tetragonal Ag6 Al2 La1 [P4/mmm]
functional: r2SCAN
calculated band gap: 0.0 eV

orthorhombic Bi2 Ge1 Sr5 [Pnma]
functional: HSE06
calculated band gap: 0.6 eV

trigonal Ca1 Ga1 H1 Sn1 [P3m1]
functional: HSE06
calculated band gap: 0.7 eV

monoclinic Cr1 F6 Ge1 Mn1 [Cc]
functional: HSE06
calculated band gap: 4.5 eV

Rb3Bi3UTe8 [R-3m]
functional: r2SCAN+rVV10
calculated band gap: 0.9 eV

orthorhombic Cu1 Mg14 O16 Zn1 [Pmmm]
functional: HSE06
calculated band gap: 3.0 eV

cubic Bi1 Fe6 Sc12 [Im-3]
functional: r2SCAN
calculated band gap: 0.0 eV

tetragonal Li2 Ni1 Pb2 Pd1 Sc2 [P-4m2]
functional: HSE06
calculated band gap: 0.3 eV